Computed values

When K4Fe2O5 (P21/c, #14) is calculated with PBE+U, the largest spin moment on one atom is 4.110 μB.
When ScCu2InO4 (P-3m1, #164) is calculated with DFT (PBEsol), the elastic constant C33 is 366.1 GPa, the elastic constant C44 is 18.57 GPa, the Poisson's ratio (Hill average) is 0.366, the longitudinal speed of sound in a polycrystal is 5.959 km/s, the transverse speed of sound in a polycrystal is 2.739 km/s and the elastic Debye temperature is 389.5 K.
We ran r2SCAN meta-GGA on a sheet of Hf3ZrSe4Te4 (+3% biaxial strain in its plane) (remark: doubtful) and found that its electron affinity is 4.7 eV.
We ran DFT (PBE) on MgSnAs2 (R3m, #160) (+1.5% uniaxial strain along [0001]) and found that its calculated band gap is 0.0 eV.
We ran r2SCAN meta-GGA on BaMgGe (F-43m, #216) and found that its lowest optical phonon at the zone centre (negative if imaginary) is 145.7 cm⁻¹.
We ran DFT (PBEsol) on MnCrF4 (Cmmm) and found that its net moment is 0.2 μB per atom.
When Ba3HfTi2O9 (P4/mmm, #123) (at 3 GPa) is calculated with DFT (PBEsol) (remark: doubtful), the hole mass (harmonic mean over directions) is 1.125 m_e.
When WSbO5 (Pnma, #62) is calculated with r2SCAN meta-GGA (remark: doubtful: it includes the strain energy of another functional's geometry), the energy of formation is -1.7 eV per atom.
We ran SevenNet-l3i5 (machine-learned potential) on Fe2RuNi (P2/m, #10) and found that its bulk modulus is 242 GPa.
When a 2D sheet of tungsten disulfide (WS2) (+6% uniaxial strain along a shortest lattice vector, other dimensions held) is calculated with DFT (PBE), the density of states within about 0.2 eV of the Fermi level is 0.372 states/eV per atom, the energy relative to the unstrained cell is 28.41 meV/atom and the uniaxial stress, positive in tension is 4.622 N/m.
We ran DFT (PBEsol) on iron(II) selenate (FeSeO4) (Cmcm, #63) (remark: not the ground state) and found that its density of states within about 0.4 eV of the Fermi level is 0.429 states/eV per atom, its spin polarisation near the Fermi level is -78.35 % and its largest spin moment on one atom is 1.562 μB.
We ran PET-OMat-S (machine-learned potential) on Sc5In2N7 (R-3m, #166) (remark: without LO-TO splitting) and found that its top optical phonon is 617 cm⁻¹.